{"formula": "rhombohedral HgCdSeS", "sg": "R3m", "xc": "QSGW", "least direct gap by QSGW [eV]": 1.15}
{"formula": "monoclinic NiCoS4", "sg": "P2_1/c", "xc": "r2SCAN meta-GGA", "net magnetic moment [μB per atom]": 0.17}
{"formula": "(210)-oriented orthorhombic TiCoSi surface", "sg": "Pnma", "xc": "r2SCAN meta-GGA", "work function [eV]": 4.62}
{"formula": "(331)-oriented cubic MgRh2Sb surface", "sg": "Fm-3m", "xc": "r2SCAN meta-GGA", "work function [eV]": 3.99}